compound  case  theory  remark  log10 of the rate constant in s⁻¹ (200 °C)  log10 of the rate constant in s⁻¹ (300 °C)  log10 of the rate constant in s⁻¹ (400 °C)
H out-diffusion at Si-terminated TaSi2(10-12)  absorbed H (up to 2.15 Å deep) to adsorbed, each in its lowest-energy site, 1.0 atoms/nm², over-barrier hopping only  RPBE + harmonic transition-state theory on rescaled rev-vdW-DF2 geometries and vibrations  not checked against measurements  12.2  12.4  12.5